Simulation summary

Q: What does rev-vdW-DF2 give for the transition state for diffusion of C into the Ir(100) surface (1.7 C atoms/nm², between its most stable site on the surface and that up to 2.15 Å deep) (remark: the real surface reconstructs, unlike this one)?
A: The h_C above the clean-surface top atomic plane is -0.68 Å, the d_min(C–Ir) is 1.86 Å and the partial charge on C from Bader analysis is -0.40 e.

Task: estimate the r²SCAN+rVV10 result for an unsupported (110) nanosheet of 10 cation layers taken from cubic rock-salt MgO (Fm-3m) (2×2 cell, with 1 × (3 O replaced by 2 N) on each face per 50 Å² cell) (remark: not checked against measurements).
Answer: mean metal–ligand bond distance ⟨d⟩ in metal layer 1 numbered from the surface and averaged over the two faces 1.990 Å, mean metal–ligand bond distance ⟨d⟩ in metal layer 2 numbered from the surface and averaged over the two faces 2.068 Å, mean metal–ligand bond distance ⟨d⟩ in metal layer 3 numbered from the surface and averaged over the two faces 2.110 Å, mean metal–ligand bond distance ⟨d⟩ in metal layer 4 numbered from the surface and averaged over the two faces 2.091 Å and mean metal–ligand bond distance ⟨d⟩ in metal layer 5 numbered from the surface and averaged over the two faces 2.094 Å